DFT results

With DFT (r2SCAN), we obtain for Pd3Te8 [R-3] an enthalpy of formation of -0.23 eV atom⁻¹.